According to MACE-MPA-0 (machine-learned potential), BiAg2GaS4 [I-4] (remark: doubtful: the cell is unstable against strain in DFT) has an elastic tensor component C11 of 52.04 GPa, an elastic tensor component C12 of 40.49 GPa, an elastic tensor component C13 of 40.62 GPa, an elastic tensor component C33 of 51.40 GPa and an elastic tensor component C44 of -5.63 GPa.
According to PBEsol, Cu2NiMo [P4mm] has an elastic tensor component C13 of 168.2 GPa, an elastic tensor component C33 of 262.4 GPa, an elastic tensor component C44 of 131.4 GPa, a νH of 0.317, a longitudinal sound speed in the polycrystalline material of 5.781 km s⁻¹ and a S-wave velocity of the polycrystalline material of 2.992 km s⁻¹.
At the HSE06 level, RbCO3 [R-3c] (-1.2% (11-20) biaxial strain) shows a calculated band gap Eg of 0.0 eV.
According to LDA, In2H2IBr3 [P3m1] (using the Sc2H2IBr3 cell parameters) has a calculated band gap Eg of 0.0 eV.
According to LDA, Sn3HfSe8 [P-3m1] has an energy of mixing ΔE_mix (reference states: SnSe2 and HfSe2, both in space group P-3m1) of 50.02 meV/atom.
At the vdW-DF3-opt2 level, MgYCsSe3 [Cmcm] shows a hole effective mass mh* harmonically averaged over directions of 0.552 m_e.
At the r²SCAN level, Zn4SnTe5 [P3m1] shows a heat of formation of -0.4 eV/atom.
According to HSE12s, Al2PdIr2FeTi2 [P-4m2] (+1% (001) biaxial strain) has an electronic DOS in a window of about ±0.2 eV centered on the Fermi energy of 0.375 states/eV per atom, a spin polarization near EF of 26.63 % and a largest local magnetic moment (spin contribution) of 2.978 Bohr magnetons.
At the r²SCAN level, Al4Ag [C2/m] (using the AgZn4 cell parameters) shows a calculated band gap Eg of 0.0 eV.
According to r²SCAN, ZnAgMgSr [R3m] has an average volume per atom of 26 Å³ per atom.
According to MACE-MPA-0 (machine-learned potential), orthorhombic vanadia [Pmmn] (uniaxially strained by +4.5% along [010]) (remark: doubtful: it relaxed to a cell whose proportions differ from the given one's by over 8%) has a min. optical phonon freq. at Γ (imag. as negative) of 64.68 1/cm.
According to PET-OMAD-S (machine-learned potential), Ti3C2N [I4/mmm] has a bulk modulus K of 261 GPa.
According to PET-OMAD-S (machine-learned potential), ordered CdS0.5Te0.5 [R3m] has an average volume per atom of 29 Å³ per atom.
According to rVV10, TiSn2SiO6 [R3] has a heat of formation of -2.4 eV/atom.
According to r²SCAN, Ga7P3As3Sb [R3m] (remark: doubtful: the gap is so narrow that the bands may be inverted) has an electron band mass of 0.08 m_e.
At the rVV10 level, TiHf2Se5S [Cm] (remark: doubtful: the cell and its end members may not have kept one structure) shows an energy of mixing ΔE_mix (reference states: Hf2TiS6 and Hf2TiSe6, both in space group C2/m) of 6.172 meV/atom.
According to HSE06, ordered Cd0.75Zn0.25Se0.25Te0.75 [Pmm2] has a calculated min. direct gap of 1.530 eV.
At the PBEsol level, ZrAl2Si [I4/mmm] shows a Debye temperature from elastic constants of 558.0 K.
At the HSE12s level, La3YLu2Se3S3 [Cm] shows an electronic DOS in a window of about ±0.4 eV centered on the Fermi energy of 0.351 states/eV per atom and an energy of mixing ΔE_mix (reference states: LaYSeS and LaLuSeS, both in space group R3m) of 0.799 meV/atom.
According to PBEsol, ordered Zn0.25Hg0.75Te [Amm2] has a min. optical phonon freq. at Γ (imag. as negative) of 15.76 1/cm.
At the HSE06 level, ordered Mg0.75Zn0.25O [Pmm2] shows a calculated band gap Eg of 3.6 eV.
At the r²SCAN level, Ga3AsN2 [Cmc2_1] shows an average volume per atom of 14 Å³ per atom.
According to PBEsol, ordered Hf0.5Ti0.5Nb4 [Cmmm] has an electronic DOS in a window of about ±0.2 eV centered on the Fermi energy of 1.537 states/eV per atom.
At the PBEsol level, ordered In0.5Al0.5P0.5Sb0.5 [Pmm2] (remark: without LO-TO splitting) shows a highest phonon wavenumber at q = 0 (without LO–TO splitting) of 377 1/cm.